GGA-PBEsol run on Cl diffusion in bulk hcp Ru (remark: the same calculation in r2SCAN missed its lab check) finished: energy of substitutional Cl relative to the lowest-energy Cl configuration there = 0.00 eV, energy of the Cl_Ru–V_Ru pair relative to the most stable Cl state there = 1.57 eV, energy of the Cl interstitial/interstitialcy relative to the lowest-energy Cl configuration there = 3.12 eV
GGA-PBEsol run on Cl diffusion along the coincidence interface of Ru(0001) with Si-terminated 3C-SiC(111), matched at 4:3 surface cells, rotated by 30°, SiC strained by 1.4% and 1.4% (remark: the same calculation in r2SCAN missed its lab check; an idealized interface) finished: energy of substitutional Cl relative to the lowest-energy Cl configuration there = 0.00 eV, energy of the Cl_Ru–V_Ru pair relative to the most stable Cl state there = 0.68 eV, energy of the Cl interstitial/interstitialcy relative to the lowest-energy Cl configuration there = 2.02 eV
GGA-PBEsol run on Cl diffusion along the coincidence interface of Rh(111) with TiN(001), matched at 16:11 surface cells, rotated by 4.3°, TiN strained by 2.4% and -0.8% (remark: the same calculation in r2SCAN missed its lab check; an idealized interface) finished: energy of substitutional Cl relative to the lowest-energy Cl configuration there = 0.00 eV, energy of the Cl_Rh–V_Rh pair relative to the most stable Cl state there = 0.01 eV
r²SCAN run on Cl diffusion along the Σ3 (111)[1-10] symmetric tilt grain boundary in fcc Ir (remark: this method missed its lab check) finished: energy of substitutional Cl relative to the lowest-energy Cl configuration there = 0.63 eV, energy of the Cl_Ir–V_Ir pair relative to the most stable Cl state there = 0.00 eV